Calculated properties

Crystal  Space group  Case  Functional  Remark  Result
CaCrH6  R-3  -  r2SCAN+rVV10  -  magnetic moment per atom 0.32 μB per atom
Y5OSe4  I4/m, no. 87  -  DFT (LDA)  -  density of electronic states g(E) within roughly 0.2 eV on either side of the Fermi level 0.549 states/eV per atom
indium silicide (In2Si5)  R-3m, no. 166  -  rMS-RPBEl  doubtful: it includes the strain energy of another functional's geometry  enthalpy of formation 0.45 eV atom⁻¹
Fr3Rb2AgSbP  R3m  -  DFT-r2SCAN  -  harmonic mean of the directional hole effective masses 1.065 m_e
cobalt platinum palladium silicide (CoPt2PdSi4)  Pm, no. 6  -  PET-OMat-S (machine-learned potential)  without LO-TO splitting  ω_max(Γ) 422 cm-1
cesium manganese bromide (Cs2MnBr4)  I4/mmm, no. 139  -  DFT (LDA)  not the ground state  effective mass of electrons 1.30 m_e
potassium sodium niobium oxide (K3NaNb4O12)  Im-3m, no. 229  -  DFT-r2SCAN  -  lattice parameter a 7.968 angstrom; density 4.620 g/cc; nearest-neighbor distance averaged over all atoms 2.157 angstrom; shortest Nb nearest-neighbour distance 1.992 angstrom; longest center-to-vertex distance in the Nb coordination polyhedron 1.992 angstrom
β-tetrathiafulvalene (C6H4S4)  -  under an applied pressure of 0.5 GPa  rVV10  doubtful  effective mass of electrons 2.86 m_e
manganese chromium tin sulfide (Mn2CrSnS6)  R3, no. 146  -  GAM  -  density of electronic states g(E) within roughly 0.2 eV on either side of the Fermi level 0.277 states/eV per atom; spin polarization P close to the Fermi level 94.19 %; largest single-site spin moment (m_max) 4.224 μ_B
C14H24Si2  C2/m  at 1.5 GPa  AK13  -  computed energy band gap 5.04 eV
intermetallic MoCu  Pm-3m, no. 221  -  DFT-r2SCAN  -  density of electronic states g(E) within roughly 0.2 eV on either side of the Fermi level 1.098 states/eV per atom; ⟨vF⟩ 4.513 10⁵ m/s; ΔE relative to Pmma 276.4 meV/atom
intermetallic Co3CuAl4  P3m1, no. 156  -  MS-B86bl  -  density of electronic states g(E) within roughly 0.2 eV on either side of the Fermi level 0.466 states/eV per atom; spin polarization P close to the Fermi level -21.45 %; largest single-site spin moment (m_max) 1.695 μ_B
intermetallic CoCuAl  I4mm, no. 107  -  BEEF-vdW  -  density of electronic states g(E) within roughly 0.2 eV on either side of the Fermi level 0.502 states/eV per atom; ⟨vF⟩ 3.853 10⁵ m/s
CaBeSbH  P3m1, no. 156  -  DFT-r2SCAN  -  harmonic mean of the directional hole effective masses 0.324 m_e; G_VRH 42.69 GPa; isotropic Young's modulus in the Voigt–Reuss–Hill (VRH) scheme 102.0 GPa; elastic constant C11 134.6 GPa; elastic constant C12 31.45 GPa
Na2BaSiSe4  I-42m, no. 121  -  MVS  -  computed energy band gap 3.01 eV
cerium copper silicide (CeCu2Si2)  I4/mmm, no. 139  -  SCAN  -  density of electronic states g(E) within roughly 0.2 eV on either side of the Fermi level 0.949 states/eV per atom